Computed values

Within GFN1-xTB (tight binding), B₆PN₅ [P31m] is found to have a Vickers hardness HV from an empirical formula of 42.27 GPa, a longitudinal sound velocity vl (polycrystalline) of 14.39 km/s, an aggregate shear-wave velocity VS of 9.139 km/s and an elastic Debye temperature θD of 1575 K. Within PBE, ordered AlAs₀.₇₅P₀.₂₅ [P-43m] is found to have a Vickers hardness HV from an empirical formula of 6.270 GPa, a longitudinal sound velocity vl (polycrystalline) of 6.182 km/s, an aggregate shear-wave velocity VS of 3.544 km/s and an elastic Debye temperature θD of 413.2 K. Within PBE, B₃PN₂ [Cmc2₁] is found to have a Vickers hardness HV from an empirical formula of 37.96 GPa, a longitudinal sound velocity vl (polycrystalline) of 13.54 km/s, an aggregate shear-wave velocity VS of 8.774 km/s and an elastic Debye temperature θD of 1448 K. ordered InAs₀.₇₅Sb₀.₂₅ [P-43m] was studied in r2SCAN, where its Vickers hardness HV from an empirical formula equals 3.890 GPa, its longitudinal sound velocity vl (polycrystalline) equals 3.966 km/s, its aggregate shear-wave velocity VS equals 2.156 km/s and its elastic Debye temperature θD equals 230.0 K. Within PBEsol, Al₈AsP₃Sb₄ [I-4m2] is found to have a Vickers hardness HV from an empirical formula of 5.292 GPa, a longitudinal sound velocity vl (polycrystalline) of 5.571 km/s, an aggregate shear-wave velocity VS of 3.108 km/s and an elastic Debye temperature θD of 352.8 K. Ge₇C [P-43m] was studied in PBE, where its Vickers hardness HV from an empirical formula equals 7.363 GPa, its longitudinal sound velocity vl (polycrystalline) equals 5.143 km/s, its aggregate shear-wave velocity VS equals 3.052 km/s and its elastic Debye temperature θD equals 366.9 K. Si3Ge5 [P-43m] was studied in GFN1-xTB (tight binding), where its Vickers hardness HV from an empirical formula equals 5.678 GPa, its longitudinal sound velocity vl (polycrystalline) equals 5.595 km/s, its aggregate shear-wave velocity VS equals 3.080 km/s and its elastic Debye temperature θD equals 357.2 K.